Calculated properties

ωB97X-D3(BJ) run on gaseous MgCp2(NH3)⁺, doublet, cation of: amminebis(cyclopentadienyl)magnesium finished: E_ZPE = 5.583 eV
r²SCAN+rVV10//rev-vdW-DF2 run on sublimation 1/3 Ag3(C5HF6N2)3(s) → AgC5F6HN2(g) (C5HF6N2 has SMILES FC(F)(F)c1cc(C(F)(F)F)[n-]n1), P-1 molecular crystal, primitive cell of 2 formula units, disorder represented by an ordered model (remark: the same calculation in rev-vdW-DF2 missed its lab check on differences between like compounds) finished: electronic energy change on sublimation (no vibrational terms) = 283.8 kJ mol⁻¹, ΔH_subl at T = 298 K = 276.2 kJ mol⁻¹
HSE06 ΔSCF run on Al2O3/In0.5Ga0.5As(110) stack, As atom (bonded to 2 Ga at 2.52 to 2.56 Å, 1 As at 2.57 Å and 1 In at 2.78 Å; 1.8 Å from the defect's centre; 1.4 Å into the In0.5Ga0.5As from the interface) at an As dangling bond (backed by two Ga and one In) with added F (charge 0; 0.3 Å into the amorphous Al2O3 from the interface) in a stack (remark: atoms' shifts narrowly missed their lab check; one small model of the interface; the alloy is an ordered stand-in; the passivant doesn't stay bonded at the defect; the defect has rebonded away from its first site) finished: As 3d binding energy shift with respect to the same atom without the defect = -0.15 eV
r2SCAN run on amorphous indium-zinc oxide (1:2 In:Zn), O atom (bonded to 4 Zn; 3.65 Å from the defect) at an O vacancy with one H 3.9 Å away (charge -1; as H on metal; the missing O was bonded to 1 In and 3 Zn; the metals nearest to the vacant site are In at 1.7 Å, Zn at 1.8 Å, In at 2.4 Å, In at 2.5 Å and Zn at 3.2 Å) (remark: not checked against measurements; a learned potential made the glass; it may ionize in a larger cell; metals trap two of the electrons, and in HSE06 such forms are almost never as stable as charge +1; includes a lasting rearrangement of the glass; without the cell's charged background, about 0.2 eV higher per unit of positive charge; with the core hole its sign may differ) finished: initial-state contribution to the O 1s binding energy shift from the average over O atoms in the defect-free film = 0.26 eV, initial-state O 1s core-level shift (CLS) from the same atom's binding energy in the pristine structure = -0.33 eV
ωB97M-V//ωB97X-D3(BJ) run on gas-phase oxidative addition Rh(MeCp) + PH3 → RhH(MeCp)(PH2) (remark: this method missed its lab check on activation energies) finished: H(TS) − H(separated reactants) at 298 K for triplet step 2 of 2 = -102.3 kJ mol⁻¹
r²SCAN+rVV10 run on Pca2₁ ZrO2 with 6.25% Ba on cation sites, compensated by vacancies on 3.12% of O sites, on a (111) polar-phase template at 0% epitaxial strain, in its own energetically favored orientation, one Zr30Ba2O62 quasirandom configuration finished: average Bader charge per Ba atom = 1.54 e, average Bader charge per Zr atom = 2.68 e, average Bader charge per O atom = -1.34 e
HSE06 ΔSCF on r²SCAN+rVV10 geometries run on bare Si(100), with buckled dimers (p(2×2)), Cl atom (bonded to Si of the surface) of reacted MoO2Cl2 (split into ClMoO2 (on Si) and Cl (on Si)), coverage 0.85 per nm² (remark: its lab check passed, but had no case like this; other products may be lower) finished: Cl 2p3/2 core-level binding energy (CLBE, from the surface's pre-adsorption vacuum level, aligned to one measured peak) = 204.05 eV
r²SCAN+rVV10 with HSE06 band edges run on ordered Mg0.75Cd0.25Te (No. 215), interstitial Cu atom, atomically ordered alloy (remark: a lower state may be missing) finished: zero-phonon line (ZPL) for hole capture at q = -1 = 2.20 eV, reorganization energy for hole capture by the q = -1 defect = 0.39 eV, emission bandwidth at 300 K for hole capture by a center of charge -1 = 0.34 eV
DD-PBE0 on HSE06 geometries run on rutile SnO2, substitutional Hg on the Sn site, charge -1, spin 1/2, about C2h symmetry, nucleus: Sn with 6 O at 2.03 to 2.08 Å, 3.74 Å from the atom with the most spin, mean of 4 alike finished: spin density integrated over the atom's Voronoi cell = 0.001 electrons
PBEsol run on Rh (No. 225), randomly distributed Ge_Rh substitutional defects, N_defects/N_sites = 2.9/100 finished: shortest Ge–Ge distance = 2.91 Å, closest Ge···Rh contact = 2.56 Å, shortest Rh–Rh distance = 2.63 Å
binary-encounter-Bethe (BEB) theory on G0W0 levels//ωB97X-D3(BJ) run on gaseous IrMeCl3, name: trichloro(methyl)iridium (remark: not checked against measurements) finished: peak electron-impact TICS = 19.8 Å², electron impact energy at maximum σ_ion = 70 eV
r²SCAN on r²SCAN+rVV10 geometries run on clean TiN(100), C atom (bonded to 3 H and N) of intact adsorbed MeNH2, adsorbate coverage of 0.86 per nm² finished: Bader atomic charge q(C) in the electronic ground state = 0.34 e, net Bader charge of the core-ionized carbon atom, core-hole charge included = -0.89 e, adsorbate's uptake of Bader electrons in response to core ionisation (overstates the charge transfer) = 0.66
rev-vdW-DF2 run on C2H5 adsorbed on Mo(110) precovered with 1.8 CH2CHCHCH2 per nm², 1.12 nm² cell (remark: the layer has a lower arrangement that the search missed) finished: smallest bond length between C of the adsorbate and Mo of the surface = 2.27 Å, smallest bond length between H of the adsorbate and Mo of the surface = 2.08 Å, longest intra-adsorbate C-H bond length = 1.15 Å, intra-adsorbate C–C bond length = 1.52 Å
PBEsol on HSE06 geometries run on baddeleyite (ZrO2), substitutional C on the O site paired with substitutional Sc on the Zr site, charge 0, spin 1/2, on the O site with 3 Zr at a mean 2.09 Å, about C1 symmetry, nucleus: Zr with 6 O at 2.04 to 2.34 Å and 1 C at 2.41 Å, 2.41 Å from the atom with the most spin (remark: this charge is never the stable one; the isotropic part is numerically unsure by about 3 MHz; the isotropic part lacks core polarization) finished: isotropic ⁹¹Zr HFCC = -27.0 MHz
r2SCAN run on InGaZnO4 in a low-density amorphous state at 4.75 g/cm³, In atom (bonded to 4 O and 1 H; to 5 O without the defect; 1.89 Å from the defect) at two interstitial H from a split H2 (charge 0; as one H on metal and a hydroxyl; the metals nearest to either H are Zn at 1.9 Å, In at 1.9 Å, Ga at 2.4 Å, In at 2.5 Å and Zn at 3.2 Å) (remark: such values missed their lab check, which had only other elements; a learned potential made the glass) finished: ¹¹⁵In nuclear quadrupole coupling constant (C_Q) = 49 MHz, quadrupolar asymmetry parameter ηQ = 0.60
RPBE//rev-vdW-DF2 run on reaction Hf(CH3)* → Hf* + CH3* on Si-terminated HfSi(210) (axes b < c < a) (remark: this method puts whole depositions too far uphill) finished: reaction energy for separately adsorbed reactants and products = 1.20 eV
r2SCAN run on hexagonal GaN, substitutional Sc on the Ga site paired with a native N interstitial, spin magnetic moments of 1 and 2 μB in charge states +2 and +1, respectively (remark: other motions may carry the capture; the carrier changes its orbital on the way; one charge would lose its carrier to a band; from an extrapolated curve; such barriers missed their lab check, and real ones can be far lower) finished: Marcus electron-capture barrier, q = +2 = 0.39 eV
rev-vdW-DF2 run on solid Re(C10H15)(CO)3 (C10H15 has SMILES CC1=C(C)CC(C)=C(C)[CH-]1), molecular crystal, space group P21/c, 4 formula units per primitive cell, hypothetical packing copied from the Mn analogue (remark: this method missed its lab check on differences between like compounds; melting and decomposition are ignored; this method overstates metal-organics' vapor pressures, on average over tenfold; this functional's sublimation energies depend on the pseudopotentials) finished: log10 of the vapor pressure in Pa at 25 °C = -0.5, log10 of the vapor pressure in Pa at 75 °C = 1.8, log10 of the vapor pressure in Pa at 125 °C = 3.6, T_sub at a vapor pressure of 1 Torr = 355 K
r²SCAN+rVV10 run on zinc blende GaN co-doped with 37.5% Zn and 12.5% W on the cation sites, fully relaxed, single Ga24Zn18W6N48 SQS (remark: not checked against measurements; a structure has almost no gap, so the k-mesh may be too coarse) finished: relative energy (wurtzite phase = 0) = -54.6 meV per formula unit
RPBE on r²SCAN geometries run on B2 Hf1 (No. 191), vacancy-mediated migration of Sn, substituting for Hf, as a complex with a vacant Hf site (remark: not checked against measurements; may not be converged with the cell's size) finished: vacancy–solute binding energy, positive for attraction = 0.53 eV
HSE06 run on nitrogen on the oxygen site near the interface of a-HfO2 on a-InGaZn4O7, at a depth of 1.7 Å in amorphous HfO2 from interface 2, 3-fold coordinated by Hf (remark: one site in one model; one charge is only metastable; includes a wider rearrangement of the stack; not converged with the cell's size; this method missed its lab check) finished: trap energy ET − EV for the +4/+3 transition, with respect to the a-InGaZn4O7 valence band = 3.19 eV, EC − Et (+4/+3, a-InGaZn4O7) = -0.72 eV, trap energy ET − EV for the +4/+3 transition, with respect to the a-HfO2 valence band = 3.16 eV, EC − Et (+4/+3, a-HfO2) = 2.39 eV
G0W0@ωB97X-D3(BJ)//ωB97X-D3(BJ) run on gaseous SiEt(OMe)3, name: ethyltrimethoxysilane finished: binding energy of the occupied level numbered 13 from the HOMO, degenerate sets counted once = 16.5 eV, binding energy of the occupied level numbered 14 from the HOMO, degenerate sets counted once = 17.8 eV
PBEsol on rescaled r²SCAN geometries run on Al1 Sc1 (No. 221), freestanding 1.18-nm-thick (100)-oriented thin film, 7-layer slab, Al-terminated on both sides finished: N(EF) = 0.349 states/(eV atom)
r²SCAN+rVV10 run on hydroxylated HfO2(-111) of the monoclinic phase, with 2.3 terminal and 2.3 bridging OH groups per nm², reaction O-H* + SnCl4 → O-SnCl3* + HCl (first ligand exchange), in-plane supercell area of 1.31 nm² finished: ΔZPE (adsorbed reactants → transition state) = -0.09 eV, ZPE correction to the TS energy (relative to separated reactants) = -0.06 eV, change in zero-point energy upon adsorption, before any reaction = 0.04 eV, zero-point energy correction to the reaction energy (separated reactants to separated products) = -0.12 eV